oxygen vacancy in amorphous In–Mg–O (In:Mg = 5:1) by r²SCAN (remark: a learned potential made the glass; probably too shallow; leaves out levels buried in the valence band; some of its traps are shallow in r2SCAN, and may ionise in a larger cell) => standard deviation over sites of the filled Kohn-Sham defect level (charge 0) 0.27 eV
interstitial H in amorphous In-Ge oxide (In:Ge = 5:1) by HISS (remark: a learned potential made the glass; not checked against measurements; leaves out levels buried in the valence band; some of its traps are shallow in r2SCAN, and may ionise in a larger cell) => standard deviation over sites of the filled Kohn-Sham defect level (charge -1, as a hydroxyl beside two trapped electrons) 0.36 eV
substitutional H on an O site in amorphous indium silicon oxide (In/Si = 14/1) by HSE06 (relaxed in HSE06) (remark: a learned potential made the glass; not checked against measurements; leaves out levels buried in the valence band; some of its traps are shallow in r2SCAN, and may ionise in a larger cell) => standard deviation over sites of the filled Kohn-Sham defect level (charge -1) 0.26 eV
V_O in amorphous In-Mg-Zn-O (In:Mg:Zn = 3:1:2 at. ratio) by HISS (remark: a learned potential made the glass; leaves out levels buried in the valence band; some of its traps are shallow in r2SCAN, and may ionise in a larger cell) => standard deviation over sites of the filled Kohn-Sham defect level (charge 0) 0.43 eV
oxygen vacancy in amorphous In–Sn–O (In:Sn = 1:1) by r²SCAN (remark: a learned potential made the glass; probably too shallow; leaves out levels buried in the valence band; some of its traps are shallow in r2SCAN, and may ionise in a larger cell) => standard deviation over sites of the filled Kohn-Sham defect level (charge 0) 0.24 eV